{"formula": "bare NiSi(010), in the setting Pnma, whose b is the shortest axis", "case": "C atom (bonded to H, 2 C and Ru, and to Ni of the surface) of intact adsorbed Ru(EtCp)2, coverage 0.44 per nm²", "xc": "r2SCAN+rVV10", "remark": "the thin slab distorts; the surface is metastable, as it has a lower form; partly dissociated, with a bond stretched by over 18%", "C-H bond distance [Å]": 1.15, "minimum bond distance r_min(C–C) [Å]": 1.40, "upper end of the C–C bond-length range [Å]": 1.51, "C-Ru bond distance [Å]": 2.32, "C–Ni bond length to the surface [Å]": 2.32, "z coordinate relative to the highest non-hydrogen atom of the slab without adsorbate [Å]": 1.8}
{"formula": "bare CoSi2(111), ending in a Si-Co-Si trilayer", "case": "surface Co atom (bonded to 7 Si, and to Cl of the adsorbate; 0.5 Å below the adsorbate-free surface's top heavy atom) beside reacted GaCl3 (split into Cl2Ga (on Co and Si) and Cl (on Co and Si)), coverage 0.91 per nm²", "xc": "RPBE ΔSCF on r2SCAN+rVV10 geometries", "remark": "its lab check passed, but had no case like this; other products may be lower", "cobalt 2p3/2 core-electron binding energy shift (ΔCEBE) from the same level in the substrate [eV]": -0.24}
{"formula": "amorphous In-Ga-Zn oxide (In:Ga:Zn = 3:1:1)", "case": "O atom (neighbours In at 2.04 Å (which has 5 O), In at 2.08 Å (6 O), In at 2.10 Å (4 O); 2.67 Å from the defect) at an O vacancy holding one H (charge -1; as H on metal; the missing O was bonded to 2 In and 2 Zn; nearest metals Zn at 1.7 Å, In at 1.9 Å, Zn at 2.2 Å, In at 2.4 Å and Zn at 3.3 Å)", "xc": "LAK on r2SCAN geometries", "remark": "such values missed their lab check; a learned potential made the glass; it may ionize in a larger cell; metals trap two of the electrons, and in HSE06 such forms are almost never as stable as charge +1", "¹⁷O quadrupolar coupling constant C_Q [MHz]": 4.13, "quadrupolar asymmetry": 0.55}
{"formula": "IrSi (iridium monosilicide)", "sg": "Pnma", "case": "Mo substituting for Si", "xc": "r2SCAN", "QTAIM atomic charge q(Mo) [e]": 1.21, "atomic magnetic moment of molybdenum [μB]": 0, "Ω_rel [Å^3]": 6.5, "closest Mo-Ir contact [Å]": 2.43, "closest Mo-Si contact [Å]": 2.82}